Calculated properties

| Compound | Space group | System | Method | Remark | Distance between the W-Si neighbours that the load stretches most (at 10% tensile strain) [Å] | Distance between the W-Si neighbours that the load stretches most (at 12.5% tensile strain) [Å] | Distance between the W-Si neighbours that the load stretches most (at 15% tensile strain) [Å] | Distance between the W-Si neighbours that the load stretches most (at 17.5% tensile strain) [Å] | Distance between the W-Si neighbours that the load stretches most (at 20% tensile strain) [Å] |
|---|---|---|---|---|---|---|---|---|---|
| WSi2 | I4/mmm | C11b structure, in tension along [001], other stresses relaxed | DFT (r2SCAN) | past the first instability in r2SCAN | 2.906 | 2.988 | 3.077 | 3.167 | 3.264 |